Simulation summary

MgLaCd2 in R-3m, no. 166 (in the unit cell of MgLaAg2) was studied in DFT-LDA, where its N(E) within ~0.2 eV of E_F equals 0.562 states/eV per atom and its average band velocity magnitude at E_F equals 5.153 10⁵ m/s.

Within HISS, MgYScPd2 in I-4m2, no. 119 is found to have a N(E) within ~0.2 eV of E_F of 0.574 states/eV per atom.